- ZnVAlO₄ (space group Imma, no. 74), ferromagnetically ordered: DFT-PBEsol mean density of states in a window of roughly ±0.4 eV centred on EF 0.346 states/eV per atom, spin polarization P close to the Fermi level 98.29 %, largest on-site spin moment 1.801 μ_B